First-principles data

crystal, symmetry, method, remark, hole mass (harmonic mean over directions) [m_e]
Ba3HfO9Ti2, Amm2, DFT (PBEsol), doubtful, 1.386